DFT results

crystal & symmetry & theory & calculated lowest direct bandgap [eV] \\
\hline
SbGa$_{4}$NAs$_{4}$ & R3m, rhombohedral & HSE06 & 1.418 \\